Computed values

formula & symmetry & case & functional & remark & result \\
\hline
Sr2TiBiS6 & R-3 & - & r2SCAN & - & density 4.221 g/cm³; mean distance to the nearest neighbour 2.564 Å; lattice constant a 7.185 Å; lattice constant c 16.48 Å; mean distance from the S site to its 2 nearest neighbours 2.577 Å \\
La2ZrO2 & I4/mmm & - & AM05 & - & volume 24.3 Å³ per atom \\
InAlS$_{3}$ & R3c, #161 & +2% (0001) biaxial strain, out-of-plane dimension fixed & PBEsol & without LO-TO splitting & top optical phonon 340 cm⁻¹ \\
SnPtS$_{3}$Se & Pm, #6 & - & evGW0@r²SCAN & - & onset of strong absorption (10 per μm) 2.416 eV; reflectance at 589 nm 32.43 %; refractive index at 589 nm 3.646; extinction coefficient at 589 nm 0.007; refractive index at 193 nm 2.231; extinction coefficient at 193 nm 1.747 \\
Sr$_{2}$Cu$_{2}$SnSe$_{5}$ & C2/m, #12 & - & PET-OMat-S (machine-learned potential) & - & bulk modulus 48 GPa \\
BaPbSeTe & R3m & - & TASK & - & hole mass (harmonic mean over directions) 0.555 m_e \\
Ta$_{2}$W$_{3}$Mo$_{2}$ & R$\bar{3}$m, #166 & ε$_{biax}$ = -1% in the (0001) plane & PET-MAD-S 1.6 (machine-learned potential) & - & energy relative to the unstrained cell 3.494 meV/atom; mean in-plane stress, positive in tension -3.461 GPa \\
Cd2InVAs4 & I-4 & - & HSE06 & - & energy of formation -0.12 eV per atom \\
HfZrCu$_{2}$Ga$_{2}$ & P$\bar{6}$m2, #187 & uniaxially strained by +0.5% along [0001] & BEEF-vdW & - & volume 16.7 Å³ per atom \\
ε-FeSi & P213 & - & r2SCAN & - & volume 10.7 Å³ per atom \\
β-MoTe$_{2}$ & - & at 0.5 gigapascals & LDA & - & density of states within about 0.4 eV of the Fermi level 0.388 states/eV per atom \\
BiSF & P3m1, #156 & - & PBEsol+D3(BJ) & - & volume 18.7 Å³ per atom \\